Formula, Space group, System, expt., Functional, Enthalpy of formation [eV/atom]
La3AgCd3Sn2, P-62m, -, -, r²SCAN, -0.64
Sm₃Tl₅, Cmcm, -, -, r²SCAN, -0.48
CsNa5P2, P3m1, -, -, r²SCAN, -0.41
K7I5, C2/m, -, -, HSEsol, -1.24
WTe₂Cl₄, Cm, -, -, r²SCAN+D4, -0.70
SrI2, P42/m, -, SrI2 (Pbca): formation enthalpy -135.5 kcal/mol (298 K), r²SCAN+rVV10, -1.88
K₂Na₃Te₃, I4/m, -, -, r²SCAN+rVV10, -1.08
half-Heusler ScPdSb, F-43m, -, -, r²SCAN+rVV10, -1.14
MnReF₆, C2/m, -, -, r²SCAN+U, -2.58
InGaS₃, Cmc2₁, -, -, r²SCAN+rVV10, -0.80
Ca6PtSn3, Immm, -, -, r²SCAN, -0.70
LiEu₂Ir, Fm-3m, -, -, r²SCAN, -0.28
Ba₃Hf₂O₇, I4/mmm, -, -, r²SCAN, -3.54
Ti5PdSb2, P-4m2, -, -, r²SCAN, -0.50
NaGa₂PTe₂, Amm2, -, -, HSEsol, -0.54
platinum diiodide (PtI₂), C2/m, -, PtI2 (phase not stated): formation enthalpy -17 kJ/mol (298.15 K), r²SCAN+rVV10, -0.12
Zn2PtO4, Imma, -, -, r²SCAN, -1.22
LaCoSi, I4₁md, spin-unpolarized, -, r²SCAN, -0.48
CuTi₂O₅, C2/m, -, -, r²SCAN, -2.50
UPtAs, P6₃/mmc, -, -, r²SCAN, -1.00
GaSe₃S₃Cl₃, P-1, -, -, r²SCAN+D4, -0.52
TaV2ReB8, P6/mmm, -, -, r²SCAN, -0.48
Li₃RhIn₂, Cmmm, -, -, r²SCAN, -0.31
NaCuPdO₂, Imma, -, -, r²SCAN+rVV10, -0.87
tetragonal perovskite strontium tantalum oxynitride, -, -, -, HSE, -2.44
InVMoO₇, R3m, -, -, r²SCAN, -2.17
La2MgAg2, Immm, -, -, r²SCAN, -0.25
K2AgF6, C2/m, -, -, r²SCANh, -1.99
MnCoAs, P-62m, -, -, GGA-PBE, -0.23
RbHgCl₃, P6₃/mmc, -, -, r²SCAN+rVV10, -1.42
EuBe₂Ge₂, P4/nmm, -, -, r²SCAN, -0.37
NaLaMgH₆, P3, -, -, r²SCAN, -0.45